Crystal	Space group	measured	Theory	Result
LaMnO₃	P2₁/c, No. 14	LaMnO3 (O'-orthorhombic): Curie-Weiss temperature = 52 K (single crystal, fit below Jahn-Teller transition, 300-500 K)	r²SCAN+U fit to orders	magnon bandwidth by the fit to orders 223 meV; Curie-Weiss temperature by the fit to orders 833 K; spin-wave stiffness by the fit to orders 230 meV Å²
CoMnF₆	R3̄, No. 148	-	r²SCAN+U fit to orders	magnon bandwidth by the fit to orders 10 meV; Curie-Weiss temperature by the fit to orders 31 K; spin-wave stiffness by the fit to orders 14 meV Å²
CsFeO₂	I4̄2d, No. 122	-	r²SCAN+U fit to orders	magnon bandwidth by the fit to orders 139 meV; Curie-Weiss temperature by the fit to orders -1461 K; magnon speed by the fit to orders 44.4 km/s; mean-field Néel temperature by the fit to orders 1358 K
RbPtCrF₆	F4̄3m, No. 216	-	r²SCAN+U fit to orders	magnon bandwidth by the fit to orders 155 meV; Curie-Weiss temperature by the fit to orders 304 K
TiVF₆	P2₁/c, No. 14	-	r²SCAN+U fit to orders	magnon bandwidth by the fit to orders 58 meV; Curie-Weiss temperature by the fit to orders 47 K; spin-wave stiffness by the fit to orders 34 meV Å²
VO2(M1)	P21/c	Curie-Weiss temperature = -720 K	r²SCAN+U fit to orders	magnon bandwidth by the fit to orders 260 meV; Curie-Weiss temperature by the fit to orders 295 K; spin-wave stiffness by the fit to orders 278 meV Å²
CsNiO₂	I4̄2d, No. 122	-	r²SCAN+U fit to orders	magnon bandwidth by the fit to orders 215 meV; Curie-Weiss temperature by the fit to orders -1306 K; magnon speed by the fit to orders 67.7 km/s; mean-field Néel temperature by the fit to orders 1226 K
CsCr₅Se₈	C2/m, No. 12	-	r²SCAN fit to orders	magnon bandwidth by the fit to orders 86 meV; Curie-Weiss temperature by the fit to orders 281 K; spin-wave stiffness by the fit to orders 81 meV Å²
Mg₃NiO₄	Pm3̄m, No. 221	-	r²SCAN+U fit to orders	magnon bandwidth by the fit to orders 126 meV; Curie-Weiss temperature by the fit to orders -573 K; magnon speed by the fit to orders 46.4 km/s; mean-field Néel temperature by the fit to orders 496 K
perovskite PrMnO₃	-	Curie-Weiss temperature = 5 K (antiferromagnetic sample with about 4% Mn4+)	r²SCAN+U fit to orders	magnon bandwidth by the fit to orders 162 meV; Curie-Weiss temperature by the fit to orders 615 K; spin-wave stiffness by the fit to orders 189 meV Å²
LiCr₂F₆	P1, No. 1	-	r²SCAN+U fit to orders	magnon bandwidth by the fit to orders 20 meV; Curie-Weiss temperature by the fit to orders 64 K; spin-wave stiffness by the fit to orders 14 meV Å²
RbPdCrF₆	F4̄3m, No. 216	-	r²SCAN+U fit to orders	magnon bandwidth by the fit to orders 108 meV; Curie-Weiss temperature by the fit to orders 217 K; spin-wave stiffness by the fit to orders 90 meV Å²
InCrSe3	R3m	-	r²SCAN+rVV10 fit to orders	magnon bandwidth by the fit to orders 106 meV; Curie-Weiss temperature by the fit to orders 419 K; spin-wave stiffness by the fit to orders 61 meV Å²
BaNiF₄	Cmc2₁, No. 36	-	r²SCAN+U fit to orders	magnon bandwidth by the fit to orders 31 meV; Curie-Weiss temperature by the fit to orders -124 K; magnon speed by the fit to orders 15.5 km/s; mean-field Néel temperature by the fit to orders 120 K
La₂CoMnO₆	R3̄, No. 148	-	r²SCAN+U fit to orders	magnon bandwidth by the fit to orders 135 meV; Curie-Weiss temperature by the fit to orders 354 K; spin-wave stiffness by the fit to orders 123 meV Å²
V(PO4)F	C2/c	-	r²SCAN+U fit to orders	magnon bandwidth by the fit to orders 12 meV; Curie-Weiss temperature by the fit to orders 13 K; spin-wave stiffness by the fit to orders 15 meV Å²
BaFe₄O₇	P312, No. 149	-	r²SCAN+U fit to orders	magnon bandwidth by the fit to orders 134 meV; Curie-Weiss temperature by the fit to orders -1172 K; magnon speed by the fit to orders 29.9 km/s; mean-field Néel temperature by the fit to orders 1109 K
VF₄	Cmce, No. 64	-	r²SCAN+U+rVV10 fit to orders	magnon bandwidth by the fit to orders 24 meV; Curie-Weiss temperature by the fit to orders -46 K; magnon speed by the fit to orders 9.8 km/s
RbTl₂Cr₃Se₆	C2/m, No. 12	-	r²SCAN fit to orders	magnon bandwidth by the fit to orders 83 meV; Curie-Weiss temperature by the fit to orders 320 K
LiCoF₄	P2₁/c, No. 14	-	r²SCAN+U fit to orders	magnon bandwidth by the fit to orders 29 meV; Curie-Weiss temperature by the fit to orders -222 K; magnon speed by the fit to orders 12.0 km/s; mean-field Néel temperature by the fit to orders 221 K
Ni₃MnO₄	Pm3̄m, No. 221	-	r²SCAN+U fit to orders	magnon bandwidth by the fit to orders 111 meV; Curie-Weiss temperature by the fit to orders -237 K; mean-field Néel temperature by the fit to orders 406 K